DFT results

crystal; symmetry; method; wavelength of the reflectance dip [nm]; R at the reflectance dip [%]
YInBi; I4/mmm, tetragonal; r2SCAN+rVV10; 410; 49
Y2Pt3AgGe4; P-4m2, tetragonal; DFT-r2SCAN; 510; 40
Zr5Ru6Sb; Immm, orthorhombic; DFT-r2SCAN; 660; 49
Sc2MgIr; P4/mmm; DFT-r2SCAN; 420; 35
BaAuAl2; R-3m, rhombohedral; DFT-r2SCAN; 530; 34
LaYAl3; Cmcm, orthorhombic; DFT-r2SCAN; 520; 45
SrLa5Se6; C2/m, monoclinic; r2SCAN+rVV10; 420; 7
Sr2AgAu3Ge4; P-4m2, tetragonal; DFT-r2SCAN; 460; 35
Ba2PdAgSb2; P-6m2, hexagonal; r2SCAN+rVV10; 420; 26
NbSn; P2_13, cubic; DFT-r2SCAN; 480; 43
Hf5NbRu4; P4/mmm, tetragonal; DFT-r2SCAN; 430; 45
La2ZrIr3Ge4; P-4m2, tetragonal; DFT-r2SCAN; 610; 43
Nb12ZnGa3; Pmmm; DFT-r2SCAN; 470; 53
Sc2GaAl3; Fmmm, orthorhombic; DFT-r2SCAN; 500; 48
La2AlSb4; P-4m2, tetragonal; r2SCAN+rVV10; 690; 37
Sr5LaZn6; Cmmm, orthorhombic; DFT-r2SCAN; 720; 60